- HCOOH(ads) → COOH(ads) + H(ads) on Ru(10-15) with 1.2 nm⁻² of preadsorbed 2,3-dimethylbutadiene, 1.69 nm² cell, dmbd: 2,3-dimethylbutadiene: harmonic transition-state theory on rev-vdW-DF2 (remark: this method missed its lab check on clean surfaces' barriers) log10 of the site-normalized backward rate constant in s⁻¹ at unit coverages, 300 °C 2.4